Calculations on RbLiPtF$_6$ (P312) with DFT (LDA) (remark: doubtful) yield a hole mass (harmonic mean over directions) of 5.585 m_e.
Calculations on Al$_2$Se$_3$ (Pna2$_1$) (-0.8% uniaxial strain along [100]) with GW (G₀W₀@r2SCAN) yield a computed band gap of 2.10 eV. Experimentally, unstrained Al2Se3 (wurtzite, P63mc) has a band gap of 3.1 eV (298 K).
With SevenNet-l3i5 (machine-learned potential), we obtain for Si$_4$Ge$_3$Sn (Pmm2) (+1.5% biaxial strain in the (010) plane) a volume of 23.6 Å³ per atom.
Calculations on Pb$_3$Zn$_2$Se$_2$Te$_3$ (Imm2) with DFT (r2SCAN) (remark: doubtful: the gap is so narrow that the bands may be inverted) yield a mean electron mass of 0.72 electron masses.
With DFT (LDA), we obtain for Mo (Im$\bar{3}$m) (-2.25% biaxial strain in the (111) plane, other dimensions held) a density of states within about 0.2 eV of the Fermi level of 0.616 states/eV per atom and a mean Fermi velocity of 8.188 10⁵ m/s.
With DFT (PBEsol), we obtain for Cd$_2$GaBiO$_6$ (R3) (on the lattice of Mg2GaBiO6) a mean distance to the nearest neighbour of 1.969 Å and a mean distance from the Cd site to its 6 nearest neighbours of 2.277 Å.
Calculations on BaSrCo$_4$O$_8$ (P$\bar{3}$1m) with DFT (r2SCAN) (remark: not the ground state) yield a volume of 14.6 Å³ per atom.
With hybrid DFT (HSE06), we obtain for MAX-phase Zr$_2$InN (-1% uniaxial strain along [0001]) a volume of 17.2 Å³ per atom.
Calculations on MnPdNiGa (I$\bar{4}$m2) (+1% biaxial strain in the (001) plane) with DFT (PBEsol) yield a net moment of 1.01 μB per atom.
Calculations on LaPS (Pnma) (+3% uniaxial strain along [100]) with DFT (PBEsol) yield an energy relative to the unstrained cell of 7.683 meV/atom and a uniaxial stress, positive in tension of 3.603 GPa.
With r2SCAN-L, we obtain for Y$_2$Zn$_2$In (P4/mbm) (remark: doubtful) a density of states within about 0.2 eV of the Fermi level of 0.791 states/eV per atom.
Calculations on cubic BaPuO$_3$ with hybrid DFT (HSE06) (remark: doubtful) yield a computed band gap of 2.53 eV.
With r2SCAN+rVV10, we obtain for Sn2ZnCdTe4 (P3m1) (+2% biaxial strain in the (0001) plane) an energy relative to the unstrained cell of 5.118 meV/atom and a mean in-plane stress, positive in tension of 1.205 GPa.
With PET-OMat-S (machine-learned potential), we obtain for AgNi3Cu2 (P-3m1) (on the lattice of CoNi3Cu2) a bulk modulus of 255 GPa.
With PBEsol+DMFT, we obtain for Sc$_3$HfCo$_4$ (Pmmm) (+1.5% biaxial strain in the (001) plane) a largest lasting moment of a d shell in the paramagnet of 0.288 μB, a largest instantaneous moment of a d shell of 1.433 μB and a mass enhancement of the quasiparticles of 1.517.
Calculations on NiAgPd2In2 (P3m1) with DFT (LDA) (remark: doubtful: it includes the strain energy of another functional's geometry) yield an energy of formation of -0.32 eV per atom.